Computed values

NaCl-type yttrium monoantimonide, P = 2 GPa by LAK → density of electronic states g(E) within roughly 0.2 eV on either side of the Fermi level 0.112 states/eV per atom
tetragonal hafnium zirconate (HfZrO4) (P-4m2) by HSE → calculated smallest direct gap 5.973 eV